Simulation summary

PBE predicts that NbTiCoSi2 (I-4m2) has a volume of 14.6 Å³/atom.
SevenNet-0 (machine-learned potential) predicts that PbGa₂Te₄ (I-4m2) has a volume of 32.4 Å³/atom.
r2SCAN predicts that In₃N₂Sb (Imm2) (remark: doubtful) has a density of states within about 0.2 eV of the Fermi level of 0.148 states/eV per atom.
LDA+SOC gives WReSe2Te2 (P3m1) (remark: doubtful: it includes the strain energy of another functional's geometry) an energy of formation of -0.10 eV/atom.
PBE predicts that DyNi₃Au₂ (P6/mmm) has a volume of 16.2 Å³/atom.
PBEsol gives NiAg3In8 (C2) (+1% uniaxial strain along [001]) a volume of 20.8 Å³/atom.
PBE+D3 gives ordered Ge₀.₈₇₅Sn₀.₁₂₅ (Cm) an energy of formation of 0.03 eV/atom.
SevenNet-l3i5 (machine-learned potential) predicts that RuCoNi₂ (Cc) has a shear modulus (Hill average) of 77.80 GPa, a Young's modulus (Hill average) of 210.0 GPa, a Poisson's ratio (Hill average) of 0.350, a longitudinal speed of sound in a polycrystal of 5.813 km/s, a transverse speed of sound in a polycrystal of 2.793 km/s and an elastic Debye temperature of 413.6 K.